crystal  symmetry  method  resistivity–mean free path product along the worst axis [×10⁻¹⁶ Ω m²]
tetragonal Hf<sub>4</sub>N<sub>5</sub>  I4/m, no. 87  DFT-r2SCAN  25.4